First-principles data

Ru(0001) with one hcp-bound O atom per four top-layer Ru atoms (2×2 periodicity), surface Ru atom (bonded to 9 Ru, and to Si of the adsorbate; 1.2 Å below the adsorbate-free surface's top heavy atom) beside reacted SiCl4 (split into Cl2Si (on O and Ru) and 2 × Cl (on Ru)), surface concentration Γ = 0.99 nm⁻² by r2SCAN ΔSCF on r2SCAN+rVV10 geometries (remark: its lab check passed, but had no case like this; other products may be lower) => core-level Ru 3d5/2 binding energy (from the Fermi level, calibrated to one measured line) 279.70 eV, core-level Ru 3d5/2 binding-energy shift (relative to the substrate's own line) -0.30 eV, initial-state part of the Ru 3d5/2 shift (relative to the substrate's own line) -0.39 eV, final-state (screening) part of the Ru 3d5/2 shift (relative to the substrate's own line) 0.09 eV